{"compound": "Ga2SiS", "space_group": "I-42d", "method": "r²SCAN+rVV10", "shear modulus μ [GPa]": 41, "Young's modulus [GPa]": 103}
{"compound": "GaMnCuSe3", "space_group": "Cm", "method": "r²SCAN+rVV10", "shear modulus μ [GPa]": 22, "Young's modulus [GPa]": 60}
{"compound": "MoCaO3", "space_group": "Pnma", "experimental value": "formation enthalpy -299.4 kcal/mol (298 K)", "method": "r²SCAN+U", "formation energy per atom [eV atom⁻¹]": -2.63}
{"compound": "ilmenite-type ZnTiO3", "space_group": "R-3", "experimental value": "band gap 3.1 eV", "method": "HSE", "computed minimum vertical gap between the valence and conduction bands [eV]": 4.79}
{"compound": "NiLuC2", "space_group": "Amm2", "method": "r²SCAN", "incompressibility [GPa]": 178}
{"compound": "Fe2Pt", "space_group": "I4/mmm", "system": "(103) surface", "method": "r²SCAN", "electron work function [eV]": 4.77}
{"compound": "In2S3", "space_group": "Cc", "system": "(010) surface", "method": "r²SCAN", "specific surface energy [J m⁻²]": 0.44}
{"compound": "MnCo2Si", "space_group": "Imm2", "method": "r²SCAN", "shear modulus μ [GPa]": 95, "Young's modulus [GPa]": 240}
{"compound": "V3Ca5O12", "space_group": "P212121", "method": "r²SCAN+U", "size of the bipolar splitting [eV]": 0.00}
{"compound": "Al5Ni2Nd3", "space_group": "P4/mbm", "method": "r²SCAN", "shear modulus μ [GPa]": 44, "Young's modulus [GPa]": 113}
{"compound": "AlCd2Ca", "space_group": "Cmcm", "method": "r²SCAN", "incompressibility [GPa]": 52}
{"compound": "MgCN2", "space_group": "R-3m", "method": "AFQMC on cohesion (with the RPA's size correction)", "auxiliary-field QMC cohesive energy E_coh [eV atom⁻¹]": 5.40, "ratio of the correlation contribution to the total cohesive energy [%]": 38}
{"compound": "Ni3Sc2Ge5", "space_group": "Cmc21", "method": "r²SCAN", "D_calc [g/cc]": 6.91, "energy above the lowest-energy combination of other phases [meV per atom]": 55, "energy of cohesion [eV atom⁻¹]": 4.66, "density of states at the Fermi level [per eV per atom]": 0.34}
{"compound": "ThPt2O6", "space_group": "P-31m", "system": "nonmagnetic calculation", "method": "r²SCAN", "D_calc [g/cc]": 10.05, "energy of cohesion [eV atom⁻¹]": 5.58}
{"compound": "CaLaCoNbO6", "space_group": "P21", "method": "r²SCAN", "average volume per atom [Å3/atom]": 12.3}
{"compound": "CrSi", "space_group": "P213", "experimental value": "Young's modulus 269.78 GPa", "method": "r²SCAN", "shear modulus μ [GPa]": 113, "Young's modulus [GPa]": 274}
{"compound": "VLi2F5", "space_group": "C2/c", "method": "r²SCAN+U", "max. AM spin splitting [eV]": 0.06, "average altermagnetic spin splitting [eV]": 0.011, "energy of the lowest non-altermagnetic order relative to the lowest altermagnetic order [meV per magnetic atom]": 0.0}
{"compound": "GaCa2GeN", "space_group": "P21/m", "system": "(100) surface", "method": "r²SCAN", "electron work function [eV]": 2.54}
{"compound": "Ga2PtPdLa", "space_group": "P4/nmm", "system": "(101) surface", "method": "r²SCAN", "electron work function [eV]": 3.18}
{"compound": "Ag2SrGe2", "space_group": "I4/mmm", "system": "(101) surface", "method": "r²SCAN", "specific surface energy [J m⁻²]": 0.90}
{"compound": "Li2Sr2Nb3O10", "space_group": "I4/mmm", "method": "r²SCAN", "formation energy per atom [eV atom⁻¹]": -2.99}
{"compound": "Sr3B2N4", "space_group": "Pm-3m", "method": "diffusion Monte Carlo on cohesion (with LDA's fixed nodes)", "atomisation energy per atom calculated with diffusion QMC [eV atom⁻¹]": 5.30}
{"compound": "CsCl-type CaHg", "space_group": "Pm-3m", "system": "(111) surface", "method": "r²SCAN", "specific surface energy [J m⁻²]": 0.75}
{"compound": "MnCu4Se4", "space_group": "C2/m", "method": "r²SCAN", "formation energy per atom [eV atom⁻¹]": -0.25}